Calculated properties

crystal & space group & case & theory & remark & result \\
\hline
NbV$_{5}$W$_{4}$ & P4/mmm & (1 1 0) surface plane, 4.3-Å-thick slab & r2SCAN meta-GGA & - & WF 4.70 eV \\
MgLaIr2Ge2 & P-3m1 & (10-10) surface, 3.7 Å film & HSE06 hybrid DFT & doubtful: it includes the strain energy of another functional's geometry & γ$_{surf}$ 1.46 J/m2 \\